First-principles data

compound	symmetry	case	functional	remark	result
HfSeTe	No. 216	-	HSE06 hybrid DFT	-	computed band gap 0.28 eV
TaGa	P21/m	-	r2SCAN meta-GGA	-	volume per atom 16.2 Å³/atom
Pt₃Na₂Se₄	No. 69	-	DFT (PBEsol)	-	ΔEf -0.51 eV/atom
InGa₃P₃Sb	No. 38	-	DFT (PBEsol)	-	arithmetic mean of the Voigt and Reuss shear moduli 39.99 GPa; VRH-averaged elastic modulus E 100.7 GPa; VRH Poisson's ratio 0.259; empirically estimated Vickers hardness 6.039 GPa; longitudinal sound speed in the polycrystalline material 5.067 km/s
V₄WMn	No. 216	-	HSE06 hybrid DFT	-	computed band gap 0.00 eV
rhodium monoboride (RhB)	No. 71	-	vdW-DF-C09	-	volume per atom 10.6 Å³/atom
AlLaCO	No. 166	-	WC	-	computed band gap 0.30 eV
AuRb₂I	No. 123	-	r2SCAN meta-GGA	-	computed minimum vertical band gap 2.699 eV
CdGe₃C₂	No. 156	P = 5 GPa	HISS	-	D(E) averaged from about 0.2 eV below to about 0.2 eV above EF 0.198 states/eV per atom
AlIn₄P₄Sb	No. 160	-	DFT (PBEsol)	-	C44 24.33 GPa; VRH Poisson's ratio 0.306; empirically estimated Vickers hardness 4.151 GPa; longitudinal sound speed in the polycrystalline material 4.590 km/s; S-wave velocity of the polycrystalline material 2.425 km/s; elastic Debye temperature θD 272.4 K
AlB₄P₃As₂	No. 160	P = 1.5 GPa	PET-OMAD-S (machine-learned potential)	-	volume per atom 13.8 Å³/atom
TaAuF₆	No. 132	-	DFT (PBEsol)	doubtful	reciprocal of the direction-averaged inverse hole effective mass 2.188 m_e
WMoNaK₃O₈	No. 156	under uniaxial strain of +0.5% in the [112̄0] direction	HSE06 hybrid DFT	-	computed band gap 6.32 eV
LaAg2GeSi	I4mm	+2.4% biaxial strain in the (001) plane, other dimensions held	rev-vdW-DF2	-	D(E) averaged from about 0.2 eV below to about 0.2 eV above EF 0.283 states/eV per atom
AlInO₃	No. 160	under uniaxial strain of +0.5% in the [112̄0] direction	PBEsol+D3(BJ)	-	computed minimum vertical band gap 2.341 eV
GaMoTa₂	No. 123	-	SG4	doubtful	average Fermi velocity 3.800 10⁵ m/s